First-principles data

- SiH4 adsorbed on amorphous SiO2 with 2.1 OSiMe3 and 2.1 OH per nm², coverage 0.69 per nm², intact: r2SCAN+rVV10 (remark: not checked against measurements; distant slab atoms move, so it may depend on the cell's size; one small patch, and a learned potential made the glass; the surface is metastable, as it has a lower form) electronic adsorption energy ΔE_ads, exothermic negative -0.31 eV